W(CO)₆ on a free-standing WSe₂ monolayer, undissociated, 0.66 molecules/nm² by HSE06-D3//r2SCAN+rVV10 (remark: not checked against measurements) => adsorption energy, negative when adsorption is favourable -0.65 eV
amorphous InGaZnO₄ with 6.9 OH groups/nm², C atom (in C3H10NOSn; bonded to 3 H and Sn) of the adsorbed product of the step O-SnMe(NMe2)2* + H2O → O-SnMe(NMe2)(OH)* + HNMe2 (earlier: SnMe(NMe2)3 binds at O-H and loses NMe2 as HNMe2), θ = 0.86 nm⁻² by HSE06 ΔSCF on r2SCAN+rVV10 geometries (remark: its lab check passed, but had no case like this; one small patch, and a learned potential made the glass; the surface is metastable, as it has a lower form; the product may have lower forms) => BE(C 1s) relative to E_vac of the surface prior to adsorption (single-line experimental calibration) 289.82 eV
Zn2SnO4 (P4122) with Zr on 6.25% of the Zn sites (1.5×10²¹ cm⁻³), periodic array of neutral dopants, site beside 6 O, at the undoped r2SCAN lattice, site symmetry 2, no spin-orbit coupling by DFT (r2SCAN) (remark: the same calculation in HSE06 missed its lab check; another form is close in energy, and other methods may prefer it) => c-axis optical effective mass of the undoped host at the same electron density in the rigid-band approximation 0.580 mₑ, Drude effective mass transverse to the c axis of the dopant-free host with the same number of electrons in rigid bands 0.596 mₑ
a shorted capacitor of polar (Pca21) Hf0.5Zr0.5O2 (001) between Ti-ended TiN(111) electrodes, 8 cation planes thick, ordered alloy, rock-salt TiN strained to fit the film, abrupt single-domain model, polarization counted from cubic fluorite, with La in place of all the outermost cations and 1/2 O removed for each outermost cation at its top interface, polarized away from the top interface by r2SCAN+rVV10 (remark: not checked against measurements; the film became distorted at an interface) => P_⊥ (E = 0, mid-film structure, vs. cubic fluorite) 41.1 μC cm⁻², electric displacement at the centre of the film 37.4 μC cm⁻², out-of-plane strain ε_zz in the middle of the film (vs. bulk at the same in-plane lattice constants) 0.4 %, bulk ⟨Δz⟩ (mean out-of-plane polar cation–anion offset) 0.29 Å
cassiterite (SnO₂), oxygen vacancy neighboring a substitutional zinc impurity at the tin site, charge +1, spin 1/2, about Cs symmetry, nucleus: Sn with 5 O at 1.95 to 2.04 Å, 3.93 Å from the atom with the most spin by hybrid DFT (HSE06) => spin-up minus spin-down electron count in the atom's Voronoi cell 0.000 electrons
gas-phase ligand exchange MoO₂Br₂ + CH₃C(O)OH → MoO₂(CH₃C(O)O)Br + HBr by PBE0-D3(BJ)//ωB97X-D3(BJ) (remark: the same calculation in ωB97M-V missed its lab check on transition metals' reaction enthalpies) => Δ_rH(298 K) 20.6 kJ/mol
a shorted capacitor of polar (Pca21) ZrO2 (001) between Ti-ended TiN(111) electrodes, 8 cation planes thick, rock-salt TiN strained to fit the film, abrupt single-domain model, polarization counted from cubic fluorite, with 1/2 F added for each outermost cation at its top interface, polarized toward the top interface by PBEsol on r2SCAN+rVV10 geometries (remark: not checked against measurements) => out-of-plane internal field E_int in the film (positive if parallel to the polarization) -0.1 MV/cm
reactant complex of the gas-phase ligand exchange MoO2(acac)2 + SiH2I2 → MoO2(acac)I + SiH2IOC(CH3)(CHC(CH3)(O)), singlet; acac: acetylacetonate by ωB97X-D3(BJ) => d(Si–O) for the bond formed by the reaction 3.59 Å, MBO(Si–O) for the bond formed during the reaction 0.00
amorphous indium gallium oxide with an atomic In:Ga ratio of 3:1, O atom (neighbours Ga at 1.93 Å (which has 6 O), Ga at 1.98 Å (5 O), In at 2.24 Å (6 O), In at 2.27 Å (6 O)), defect-free quenched configuration #8 by DFT (r2SCAN) (remark: not checked against measurements; a learned potential made the glass) => initial-state O 1s core-level binding energy shift relative to the O average in the defect-free film -0.33 eV
HfZrO4 (Pc), La on Zr's site, polar orthorhombic phase, Hf and Zr in alternate (001) planes, charge +1, spin 1, about C1 symmetry, nucleus: Zr with 7 O at 2.02 to 2.28 Å, 7.23 Å from the atom with the most spin by hybrid DFT (HSE06) (remark: a lower, rearranged state exists; the defect's images may have set the spin's place; the isotropic part is numerically unsure by about 3 MHz; the isotropic part lacks core polarization) => ⁹¹Zr hyperfine interaction tensor eigenvalue closest to zero 7.41 MHz, A(⁹¹Zr) principal value (middle in magnitude) 8.38 MHz, ⁹¹Zr hyperfine interaction tensor eigenvalue of greatest magnitude 8.94 MHz
(0001) surface of β-Si₃N₄ bearing 6.0 NH₂ and 6.0 NH per square nanometer, band of the twist of NH2 bonded to Hf and Si (the highest in wavenumber of 3 such; one mode per cell) at the reacting site after the step N-H* + HfBr4 → N-HfBr3* + HBr, slab model with a cell area of 1.5 nm² by DFT (PBEsol) (remark: not checked against measurements; the product may have lower forms; rough, from few k-points) => in-plane infrared intensity I_x + I_y per cell 73 km/mol
bare W(110), surface W atom (bonded to 10 W, and to F and C of the adsorbate; 0.1 Å above the adsorbate-free surface's top heavy atom) beside reacted CF2 (split into CF (on W) and F (on W)), coverage 0.88 per nm² by r2SCAN+rVV10 (remark: other products may be lower) => smallest bonded W–W distance 2.68 Å, longest W-W bond distance 3.23 Å, interatomic distance of the W-F bond (substrate to adsorbate) 2.34 Å, interatomic distance of the W-C bond (substrate to adsorbate) 2.45 Å
calcium-doped tetragonal Hf₀.₇₅Zr₀.₂₅O₂ (space group P42/nmc) with Ca on 3.12% of its cation sites and compensating vacancies on 1.56% of its O sites, zero external stress, random alloy modelled by one Hf₂₃Zr₈CaO₆₃ SQS by hybrid DFT (HSE06) (remark: not checked against measurements) => mean optical dielectric constant 4.47
amorphous indium zinc oxide with an atomic In:Zn ratio of 1:3, O atom (bonded to 4 Zn; 3.46 Å from the defect) at an O vacancy holding one H (charge -1; as H on metal; the missing O was bonded to 1 In and 3 Zn; nearest metals Zn at 1.9 Å, Zn at 2.1 Å, Zn at 2.1 Å, In at 2.2 Å and Zn at 3.1 Å) by LAK on r2SCAN geometries (remark: such values missed their lab check; a learned potential made the glass; it may ionize in a larger cell; metals trap two of the electrons, and in HSE06 such forms are almost never as stable as charge +1) => ¹⁷O QCC (C_Q) -3.44 MHz
BaTiO₃ (perovskite, 8 f.u. cell, 1 C in place of Ti), R3m, fully optimized at zero pressure, pseudocubic axes ordered a ≤ b ≤ c, single-domain fixed-cell response at 0 K by DFT-LDA (remark: the same calculation in r2SCAN+rVV10 missed its lab check; functionals give different forms of the perovskite cell; the cell is polar, so this may be a frozen ferroelectric's response) => avg. static dielectric constant κ 66.7, static dielectric constant ε_0 in the a direction 66.7, zero-frequency dielectric constant for E ∥ b 66.7, static relative permittivity along the c axis 66.7
α-quartz SiO₂, silicon vacancy neighboring a substitutional sulfur impurity at the oxygen site, global-minimum configuration found for each charge state by DD-r2SCAN (remark: depends on the cell's size; not checked against measurements) => pressure dependence of the (0/-2) level above E_V, d(E_T − E_V)/dP 52 meV/GPa, pressure coefficient of the depth of the (0/-2) charge transition level below the conduction band edge 77 meV/GPa